Computed values

HISS run on monoclinic Ca5ZnO6 in C2/m, (010) surface, d_slab = 10.0 Å finished: electron affinity = 0.98 eV
PBEsol run on Al3As2Sb in P63mc, (10-10) surface, 10.7 Å film finished: surface energy per unit area = 0.59 J m⁻²
WC run on trigonal MgCd2Se2Te in P3m1, (11-20) surface, d_slab = 8.7 Å finished: ionization potential = 5.66 eV
HSE06 run on wolframite-type MgWO4, cobalt atom occupying a magnesium lattice site, 1 out of 8 finished: substitutional energy = 2.75 eV
HSE06 run on RuRh2Pt in I-4m2, (100) surface, 7.6 Å film finished: density of states N(E) averaged over approximately EF ± 0.2 eV = 1.108 states/eV per atom
HSE06 run on tetragonal W2Mo in I4/mmm, (001) surface, d_slab = 9.4 Å finished: density of states N(E) averaged over approximately EF ± 0.2 eV = 0.841 states/eV per atom
GAM run on trigonal Pd2Ag7 in P-31m, (10-10) surface, d_slab = 17.0 Å finished: density of states N(E) averaged over approximately EF ± 0.2 eV = 0.304 states/eV per atom
SevenNet-0+D3(BJ) (machine-learned potential) run on trigonal TeP2O6ClF in P3 finished: formation energy = -1.79 eV per atom